Computed values

a learned potential (on structures that it relaxed and DFT didn't) run on Ag2MgGeTe4 (#82), ion: Ag, by: vacancy, directions: 1 finished: MLIP migration energy for vacancy-mediated Ag diffusion along the most favorable pathway = 0.57 eV